Simulation summary

crystal; case; theory; remark; post-impact energy of the relaxed slab and all species leaving it, kinetic energy excluded, with respect to the original slab and the isolated projectile [eV]
m-HfO₂(1̄11) fluorinated to 18.3 F atoms/nm²; one impact of a neutral 25 eV Br atom, θi = 0°, b = 1.14 Å from F at +1.0 Å and 1.30 Å from Hf at −0.5 Å relative to the top, T_slab = 0 K; PBEsol on r2SCAN geometries; "not checked against measurements; one trajectory, not a mean; too near zero to tell its sign"; 0.00